Simulation summary

compound  space group  system  theory  result
FeIr6Pt  No. 123  -  hybrid DFT (HSE06)  density of states within about 0.4 eV of the Fermi level 0.714 states/eV per atom; spin polarisation near the Fermi level 7.13 %; largest spin moment on one atom 3.598 μB
Ga3Al3N4P2  No. 156  N-site S (site 3 of 4), 1 out of 12  DFT (LDA)  density of states within about 0.4 eV of the Fermi level 0.131 states/eV per atom
La2Rh4InSn3  No. 115  -  rev-vdW-DF2  density of states within about 0.4 eV of the Fermi level 0.730 states/eV per atom
RhSn  P-3m1  -  hybrid DFT (HSE06)  density of states within about 0.4 eV of the Fermi level 0.339 states/eV per atom
ScHfRuCo  No. 99  Hf-site Nb, 1 out of 8  DFT (r2SCAN)  density of states within about 0.4 eV of the Fermi level 0.376 states/eV per atom; spin polarisation near the Fermi level 34.54 %; net spin moment of the cell 3.534 μB; largest spin moment on one atom 1.228 μB
ordered Sn0.6Ge0.4  No. 8  Ge-site Si (next to 4 Ge and 4 Sn), doped with 25% silicon  WC  density of states within about 0.4 eV of the Fermi level 0.449 states/eV per atom
PbSnS2  No. 156  Pb-site Sb, 1 out of 9  rVV10  density of states within about 0.4 eV of the Fermi level 0.182 states/eV per atom
LaTi2Rh2  No. 139  -  MGGAC  density of states within about 0.4 eV of the Fermi level 0.892 states/eV per atom